Task: estimate the DFT (PBEsol) result for the rhombohedral ZrYN2 (10-10) surface (R-3m) (9.5 Å film).
Answer: surface energy per unit area 2.81 J m⁻²

Q: What does DFT (PBEsol) give for the trigonal In6Pd2Rh (11-20) surface (P-3m1) (8.9 Å film)?
A: The surface energy per unit area is 0.98 J m⁻².

Task: estimate the hybrid DFT (HSE06) result for the orthorhombic PdScP (001) surface (Pnma) (11.2 Å film) (remark: doubtful: it includes the strain energy of another functional's geometry).
Answer: surface energy per unit area 1.90 J m⁻²

Task: estimate the SevenNet-l3i5 (machine-learned potential) result for the orthorhombic CoTiAs (010) surface (Pnma) (7.3 Å film).
Answer: surface energy per unit area 1.70 J m⁻²